DFT results

Within HSE06, Ru_In in c-In2O3 (charge +2, spin 3/2, on the In site with 6 O at a mean 2.18 Å, about S6 symmetry, nucleus: In with 6 O at 2.11 to 2.24 Å, 3.85 Å from the atom with the most spin, mean of 6 alike) is found to have a ¹¹⁵In nuclear quadrupole coupling constant of -140 MHz, a quadrupolar asymmetry parameter η_Q of 0.30, an atomic spin population (Voronoi partitioning) of 0.001 electrons, a p-projected spin magnetization within the atom's PAW sphere of 0.001 electrons and a d-orbital spin population in the atom's PAW sphere of 0.001 electrons.

N_O-F_O in ZnGaInO4 [P2/m] (Ga and Zn ordered in rows, charge +1, spin 1/2, on the O site with 2 Ga and 2 Zn at a mean 2.03 Å and the O site with 3 In and 1 Zn at a mean 2.12 Å, about Cs symmetry, nucleus: In with 5 O at 2.10 to 2.20 Å and 1 F at 2.30 Å, 3.3 Å from the atom with the most spin) was studied in HSE06, where its ¹¹⁵In nuclear quadrupole coupling constant equals 183 MHz, its quadrupolar asymmetry parameter η_Q equals 0.05, its atomic spin population (Voronoi partitioning) equals -0.001 electrons, its s-projected spin magnetization within the atom's PAW sphere equals -0.001 electrons and its p-projected spin magnetization within the atom's PAW sphere equals -0.001 electrons.